First-principles data

| compound | space group | functional | shear modulus (Hill average) [GPa] | Young's modulus (Hill average) [GPa] | Poisson's ratio (Hill average) | longitudinal speed of sound in a polycrystal [km/s] | transverse speed of sound in a polycrystal [km/s] | elastic Debye temperature [K] |
|---|---|---|---|---|---|---|---|---|
| In2SSe2 | Immm, #71 | PET-OMat-S (machine-learned potential) | 21.53 | 54.64 | 0.269 | 3.559 | 2.001 | 224.0 |
| Cd2HgS2Te | Cm, #8 | PET-MAD-S 1.6 (machine-learned potential) | 12.10 | 33.56 | 0.386 | 3.305 | 1.423 | 156.6 |